Simulation summary

Fe<sub>5</sub>B<sub>2</sub>Si (I4/mcm), under 12 GPa
functional: r2SCAN
mean density of states in a window of roughly ±0.4 eV centred on E<sub>F</sub>: 0.585 states/eV per atom
spin polarization around the Fermi energy: -39.82 %
largest atomic spin magnetic moment: 2.384 Bohr magnetons